Simulation summary

AsInTe3 (R3m) by optB86b-vdW => calculated minimum vertical gap of the isolated monolayer minus its band gap 0.42 eV, depth of the highest occupied state below the vacuum level in an isolated layer 5.23 eV, work function difference ΔΦ between the two faces of a free-standing layer 0.38 eV, calculated band gap increase from bulk to freestanding monolayer 0.199 eV, net sheet magnetisation of a free-standing layer 0 μB per nm²